First-principles data

Calculations on the etch step *Ru + *Br → RuBr(g) (the Ru is an adatom, and takes Br from the terrace) on Ru(0001) with 1.0 Br/nm² on the terrace (surface area of 1.01 nm² per cell) with r²SCAN+rVV10 (remark: a structure isn't fully relaxed) yield a Ru-Br separation at the saddle point (bond formed in the reaction) of 2.76 Å, a Ru–Br separation at the saddle point (shortest of 3 bonds broken in the reaction) of 2.57 Å, a length of the longest of 3 scissile Ru-Br bonds in the transition-state geometry of 3.78 Å and a lower bound on the imaginary frequency of the first-order saddle point of 42 1/cm.